Q: What does HISS give for Ag2AuTeSe3Br (Cm, monoclinic)?
A: The calculated E_g is 1.45 eV.

Task: estimate the r2SCAN+D4 result for MgGa2SiN4 (I-42m, tetragonal) ((001)-plane biaxial strain: -3%).
Answer: calculated E_g 3.57 eV

Task: estimate the optB88-vdW result for MnCuZn6 (P4/mmm, tetragonal).
Answer: calculated E_g 0.00 eV

Q: What does r²SCAN give for MgZnIn4O8 (F-43m, cubic) (uniaxially strained by -1.5% along [111])?
A: The calculated E_g is 2.23 eV.

Task: estimate the HSE03 result for alpha-O.
Answer: calculated E_g 3.78 eV

Q: What does HSE06 give for ScGeS (P4/nmm) (on the lattice of YGeS)?
A: The calculated E_g is 0.00 eV.

Task: estimate the HSE12 result for W2TaSi2C5 (P3m1).
Answer: calculated E_g 0.00 eV

Task: estimate the HISS result for KSmSe2 (R-3m, rhombohedral).
Answer: calculated E_g 0.00 eV